Calculated properties

crystal  symmetry  functional  photon energy at which the direct absorption coefficient reaches 1 μm⁻¹ [eV]  computed E$_{onset}$ − E$_{g}$ [eV]  photon energy at which the direct absorption coefficient reaches 10 μm⁻¹ [eV]  direct-transition absorption coefficient α(589 nm) [per μm]  limiting efficiency of a 0.5-micrometre-thick solar cell based on the direct absorption spectrum [%]
FrCa$_{2}$Ta$_{3}$O$_{10}$  P4/mmm  r2SCAN shifted to the HSE06 gap  4.82  1.18  5.71  0.00  0.0